First-principles data

Mg₄IrRhSn₂ (P6̄m2) | LAK | electronic DOS in a window of about ±0.2 eV centered on the Fermi energy 0.383 states/eV per atom
MgAlIn₂ (I4̄m2), -1.5% biaxial strain in the (001) plane | DFT (r2SCAN) | electronic DOS in a window of about ±0.2 eV centered on the Fermi energy 0.372 states/eV per atom | average Fermi velocity 13.53 10⁵ m/s | average in-plane stress (tensile positive) -1.001 GPa
MgRh₂NiC (P4/mmm), -2.4% biaxial strain in the (110) plane | WC | electronic DOS in a window of about ±0.2 eV centered on the Fermi energy 0.269 states/eV per atom | total energy per atom referenced to zero strain 16.37 meV/atom | average in-plane stress (tensile positive) -8.976 GPa
HfNi₂P₂ (I4/mmm) | DFT (r2SCAN) | electronic DOS in a window of about ±0.2 eV centered on the Fermi energy 0.305 states/eV per atom
MgHf2Pd3 (P4/mmm) | DFT (PBEsol) | electronic DOS in a window of about ±0.2 eV centered on the Fermi energy 0.735 states/eV per atom | intraband plasma frequency ωp (isotropic average) 5.220 eV | ωp (basal plane) 5.735 eV | bare c-axis plasma frequency ωp,c 3.994 eV | direction-averaged ρλ 10.19 10⁻¹⁶ Ω m² | in-plane ρλ product 8.458 10⁻¹⁶ Ω m²
NbMo₇ (I4/mmm) | DFT (r2SCAN) | electronic DOS in a window of about ±0.2 eV centered on the Fermi energy 0.528 states/eV per atom
Ta2Ti2GeSi (P4mm), +0.75% shear strain between [110] and [001] | hybrid DFT (HSE06) | electronic DOS in a window of about ±0.2 eV centered on the Fermi energy 0.410 states/eV per atom | total energy per atom referenced to zero strain 0.032 meV/atom | τ 0.317 GPa
Rh₄Fe (I4/m) | AM05 (remark: not the ground state) | electronic DOS in a window of about ±0.2 eV centered on the Fermi energy 1.248 states/eV per atom | electron spin polarization in an energy window around EF 5.93 % | largest atomic spin magnetic moment 2.945 μ_B
MgY₂Cu (P4/mmm) | hybrid DFT (HSE06) | electronic DOS in a window of about ±0.2 eV centered on the Fermi energy 0.546 states/eV per atom | average Fermi velocity 4.730 10⁵ m/s | modulus of rigidity (Hill average) 29.62 GPa | aggregate Young's modulus Y (VRH) 74.45 GPa | second-order elastic constant C11 93.34 GPa | second-order elastic constant C12 30.30 GPa
MgPt₂In (I4/mmm) | TPSS | electronic DOS in a window of about ±0.2 eV centered on the Fermi energy 0.246 states/eV per atom | average Fermi velocity 10.15 10⁵ m/s
NbCuNi₆ (Cmmm), -2% biaxial strain in the (001) plane | r2SCAN+SOC | electronic DOS in a window of about ±0.2 eV centered on the Fermi energy 0.955 states/eV per atom | total energy per atom referenced to zero strain 9.974 meV/atom | average in-plane stress (tensile positive) -7.278 GPa
1T-NbTe₂ (P3̄m1), -1% uniaxial strain along [1-100] | r2SCAN+D3(BJ) | electronic DOS in a window of about ±0.2 eV centered on the Fermi energy 0.627 states/eV per atom | average Fermi velocity 4.585 10⁵ m/s | total energy per atom referenced to zero strain 0.776 meV/atom | axial stress under uniaxial loading (tensile positive) -0.956 GPa
Ti4TaV3Mn2 (Amm2), +3% uniaxial strain along [100] | HSE03+SOC | electronic DOS in a window of about ±0.2 eV centered on the Fermi energy 0.919 states/eV per atom
NaZr₂BiTe₂ (R3̄m) | DFT (PBEsol) | electronic DOS in a window of about ±0.2 eV centered on the Fermi energy 0.413 states/eV per atom | modulus of rigidity (Hill average) 21.37 GPa | aggregate Young's modulus Y (VRH) 55.73 GPa | second-order elastic constant C11 74.20 GPa | second-order elastic constant C12 35.84 GPa | second-order elastic constant C13 35.55 GPa
CaTiCu₂ (P4/mmm) | MS-PBEl | electronic DOS in a window of about ±0.2 eV centered on the Fermi energy 0.800 states/eV per atom | average Fermi velocity 2.863 10⁵ m/s | electron spin polarization in an energy window around EF 20.04 % | largest atomic spin magnetic moment 0.367 μ_B
Mn2CuSi (P4/mmm) | DFT (PBEsol) | electronic DOS in a window of about ±0.2 eV centered on the Fermi energy 0.546 states/eV per atom | average Fermi velocity 2.917 10⁵ m/s | electron spin polarization in an energy window around EF -5.46 % | modulus of rigidity (Hill average) 96.25 GPa | aggregate Young's modulus Y (VRH) 246.3 GPa | largest atomic spin magnetic moment 2.392 μ_B
Mn₂P (I4/mcm), +1.2% shear strain between [001] and [110] | optB86b-vdW | electronic DOS in a window of about ±0.2 eV centered on the Fermi energy 1.206 states/eV per atom | total energy per atom referenced to zero strain 0.461 meV/atom | τ 1.131 GPa
GaGeSb (R-3m) | DFT (r2SCAN) | electronic DOS in a window of about ±0.2 eV centered on the Fermi energy 0.063 states/eV per atom
PdMnO₂ (R3̄m), on the lattice of PdCoO2 | LAK | electronic DOS in a window of about ±0.2 eV centered on the Fermi energy 0.395 states/eV per atom | average Fermi velocity 3.087 10⁵ m/s | electron spin polarization in an energy window around EF -58.49 % | largest atomic spin magnetic moment 2.188 μ_B
W₃Ta (Pmm2) | r2SCAN+rVV10+SOC (remark: doubtful) | electronic DOS in a window of about ±0.2 eV centered on the Fermi energy 0.676 states/eV per atom
Cu3Au-type PtNi₃, +2% biaxial strain in the (110) plane, other dimensions held | SCAN | electronic DOS in a window of about ±0.2 eV centered on the Fermi energy 1.209 states/eV per atom | average Fermi velocity 2.806 10⁵ m/s | electron spin polarization in an energy window around EF -74.06 % | largest atomic spin magnetic moment 0.935 μ_B
Mg2NiAg (Fm-3m), on the lattice of Mg2PtAg | WC | electronic DOS in a window of about ±0.2 eV centered on the Fermi energy 0.450 states/eV per atom | average Fermi velocity 7.683 10⁵ m/s | largest atomic spin magnetic moment 0.000 μ_B
La₂N (P4/mmm) | TM | electronic DOS in a window of about ±0.2 eV centered on the Fermi energy 0.792 states/eV per atom | average Fermi velocity 4.410 10⁵ m/s
Ta₂Pd (I4/mcm) | optB88-vdW | electronic DOS in a window of about ±0.2 eV centered on the Fermi energy 1.001 states/eV per atom | ΔE relative to P4/nmm 179.3 meV/atom
Zr3TiBi2P2 (P3m1) | r2SCAN-L | electronic DOS in a window of about ±0.2 eV centered on the Fermi energy 0.342 states/eV per atom
LaGe₅ (Immm) | DFT (r2SCAN) | electronic DOS in a window of about ±0.2 eV centered on the Fermi energy 0.404 states/eV per atom
Cu₂NiSiS₃Te (Cm) | TASK | electronic DOS in a window of about ±0.2 eV centered on the Fermi energy 0.301 states/eV per atom | electron spin polarization in an energy window around EF -85.58 % | largest atomic spin magnetic moment 1.207 μ_B
ZrIr₂Zn (P4/mmm) | DFT (LDA) | electronic DOS in a window of about ±0.2 eV centered on the Fermi energy 0.220 states/eV per atom
Sc4As3S (Cmmm) | r2SCAN+SOC | electronic DOS in a window of about ±0.2 eV centered on the Fermi energy 0.232 states/eV per atom
Sn₃Ge₂Si (P3m1) | DFT (r2SCAN) | electronic DOS in a window of about ±0.2 eV centered on the Fermi energy 0.010 states/eV per atom
MnMoAl (P4/nmm) | DFT (r2SCAN) | electronic DOS in a window of about ±0.2 eV centered on the Fermi energy 0.793 states/eV per atom | modulus of rigidity (Hill average) 98.79 GPa | aggregate Young's modulus Y (VRH) 253.8 GPa | second-order elastic constant C11 325.1 GPa | second-order elastic constant C12 91.73 GPa | second-order elastic constant C13 163.8 GPa
CsCl-type RuSi, -3.6% uniaxial strain along [111] | TASK | electronic DOS in a window of about ±0.2 eV centered on the Fermi energy 0.067 states/eV per atom